First-principles data

Q: What does r2SCAN meta-GGA give for MgBeSi2P4 (I-4)?
A: The D_calc is 2.366 g/cm3, the mean nearest-neighbour distance is 2.268 Å, the cell length a is 5.365 Å, the cell length c is 10.41 Å and the average bond length from P to its 4 closest atoms is 2.304 Å.

Task: estimate the r2SCAN meta-GGA result for Sr2Au3 (Cmcm).
Answer: D_calc 9.291 g/cm3, mean nearest-neighbour distance 2.975 Å, cell length a 4.093 Å, cell parameter along the b axis 28.93 Å, cell length c 4.626 Å and average bond length from Sr to its 7 closest atoms 3.288 Å

Q: What does r2SCAN meta-GGA give for Pt8AgAu (P2/m, No. 10)?
A: The D_calc is 19.82 g/cm3, the mean nearest-neighbour distance is 2.775 Å, the cell length a is 4.821 Å, the cell parameter along the b axis is 2.775 Å, the cell length c is 11.79 Å and the conventional unit-cell parameter β is 97.94 °.

Task: estimate the DFT (PBEsol) result for Sb4CuNiC2S4 (Cm, No. 8).
Answer: D_calc 5.753 g/cm3, mean nearest-neighbour distance 2.269 Å, cell length a 21.00 Å, cell parameter along the b axis 3.563 Å, cell length c 6.136 Å and conventional unit-cell parameter β 106.7 °

Q: What does r2SCAN meta-GGA give for AgInSeSO8 (Cm, No. 8)?
A: The D_calc is 4.552 g/cm3, the mean nearest-neighbour distance is 1.674 Å, the cell length a is 8.297 Å, the cell parameter along the b axis is 5.492 Å, the cell length c is 7.394 Å and the conventional unit-cell parameter β is 90.31 °.

Task: estimate the HSE06 hybrid DFT result for Cs2MgBrCl3 (Immm, No. 71).
Answer: D_calc 3.350 g/cm3, mean nearest-neighbour distance 2.830 Å, cell length a 5.137 Å, cell parameter along the b axis 5.396 Å, cell length c 17.03 Å and average Cl nearest-neighbor distance 2.518 Å

Q: What does HSE06 hybrid DFT give for Na4H8InBO8Cl2 (P-4m2, No. 115)?
A: The D_calc is 2.467 g/cm3, the mean nearest-neighbour distance is 1.379 Å, the cell length a is 7.549 Å, the cell length c is 5.015 Å, the average bond length from B to its 4 closest atoms is 1.480 Å and the average bond length from In to its 4 closest atoms is 2.049 Å.

Q: What does r2SCAN meta-GGA give for In3Au2Sb2P3 (Cm, No. 8)?
A: The D_calc is 8.151 g/cm3, the mean nearest-neighbour distance is 2.687 Å, the cell length a is 13.51 Å, the cell parameter along the b axis is 3.848 Å, the cell length c is 9.781 Å and the conventional unit-cell parameter β is 120.5 °.

Task: estimate the r2SCAN meta-GGA result for Zr3Co4Ge4 (Immm, No. 71).
Answer: D_calc 8.173 g/cm3, mean nearest-neighbour distance 2.483 Å, cell length a 3.829 Å, cell parameter along the b axis 6.586 Å, cell length c 12.89 Å and average bond length from Zr to its 6 closest atoms 2.786 Å

Q: What does HSE06 hybrid DFT give for Na3Sr3AsPSb (P-6, No. 174)?
A: The D_calc is 3.700 g/cm3, the mean nearest-neighbour distance is 3.098 Å, the cell length a is 7.898 Å, the cell length c is 4.648 Å, the average bond length from P to its 9 closest atoms is 3.186 Å and the average bond length from As to its 9 closest atoms is 3.221 Å.

Measurements on Rb2GeF6 (P-3m1) find a = 5.83, c = 4.8 Å (J1_13 type).
Q: What does DFT (PBEsol) give for rubidium hexafluorogermanate (Rb2GeF6) (P-3m1, No. 164)?
A: The D_calc is 4.213 g/cm3, the mean nearest-neighbour distance is 2.072 Å, the cell length a is 5.824 Å, the cell length c is 4.798 Å and the average bond length from Rb to its 12 closest atoms is 2.989 Å.

Task: estimate the DFT (PBEsol) result for Bi5As3Te6 (Pm, No. 6).
Answer: D_calc 7.858 g/cm3, mean nearest-neighbour distance 2.905 Å, cell length a 7.430 Å, cell parameter along the b axis 4.281 Å, cell length c 13.76 Å and conventional unit-cell parameter β 100.6 °